crystal & case & functional & remark & result \\
\hline
Sn-substituted Pca2₁ HfO2, 12.5% of cation sites & σ = 0, Hf28Sn4O64 SQS (one configuration), homogeneous P reversal through Pbcm, O anions traversing the metal planes & DFT-LDA & not checked against measurements & energy barrier for polarization reversal 161.4 meV per formula unit; energy of the switched state referenced to the as-built state, dopants staying on the same sites 0.2 meV per formula unit; half the switched polarization along c 70.0 μC cm⁻² \\
adsorbed Mo(CO)6 on amorphous SiO2 at an OH coverage of 4.1 groups per nm² & undissociated, 0.69 molecules/nm² & r2SCAN+rVV10 & one small patch, and a learned potential made the glass; the surface is metastable, as it has a lower form & net charge of the adsorbed species by Bader partitioning 0.00 e; E_vac(after adsorption) − E_vac(before adsorption) 0.09 eV \\
reactant complex for HfI4 + SiH(OSiH3)3 → Hf(Si(OSiH3)3)I3 + HI in the gas phase & singlet; second reactant: a molecular model of a hydride; surface modeled: silica & ωB97X-D3(BJ) & - & S − ΣS(free reactants) at 298 K, 1 bar -197.0 J/(mol K); length of the additional Hf-O bond between the two reactants 2.31 Å; MBO of the extra Hf–O bond between the two reactants 0.30; sum of Hirshfeld charges on the atoms of the first reactant -0.02 e \\
gas-phase ligand exchange MoCp(CO)2(NO) + AlH3 → MoH(CO)2(NO) + AlH2Cp & - & transition-state theory with Eckart tunneling on r2SCAN-D4//ωB97X-D3(BJ) & not checked against measurements; in ωB97M-V at 300 °C it's limited by the products' separation, so only an upper bound; one step's saddle wasn't found in DFT & log₁₀ of the rate coefficient in cm³ molecule⁻¹ s⁻¹ at 100 °C in the high-pressure limit -37.7; log₁₀ of the rate coefficient in cm³ molecule⁻¹ s⁻¹ at 200 °C in the high-pressure limit -31.1; log₁₀ of the rate coefficient in cm³ molecule⁻¹ s⁻¹ at 300 °C in the high-pressure limit -26.8; log₁₀ of the rate coefficient in cm³ molecule⁻¹ s⁻¹ at 400 °C in the high-pressure limit -23.7 \\